Q: What does r2SCAN meta-GGA give for Si_Sb in tetragonal V5TiSb2 in P-4m2 (1 in 8)?
A: The cell parameter a is 4.937 Å, the c is 4.915 Å, the average distance from the impurity site to the 12 nearest atoms is 2.657 Å and the relative change in volume per atom is -1.536 %.

Task: estimate the r2SCAN+rVV10 result for Be_Sb (5-fold site) in stibnite Sb2S3 in Pnma (1 in 16).
Answer: cell parameter a 11.46 Å, lattice constant b 3.794 Å, c 11.21 Å and relative change in volume per atom -1.295 %

Task: estimate the r2SCAN meta-GGA result for Co_Bi in tetragonal Bi2MgO6 in P42/mnm (1 in 8).
Answer: cell parameter a 4.801 Å, c 9.617 Å, average distance from the impurity site to the 6 nearest atoms 1.886 Å and relative change in volume per atom -3.158 %

Task: estimate the r2SCAN meta-GGA result for Hg substituting for In (site 6 of 7) in In7GaAs6Sb2 in Pm (1 in 14).
Answer: cell parameter a 10.71 Å, lattice constant b 4.308 Å, c 10.72 Å, average distance from the impurity site to the 4 nearest atoms 2.661 Å and relative change in volume per atom -0.418 %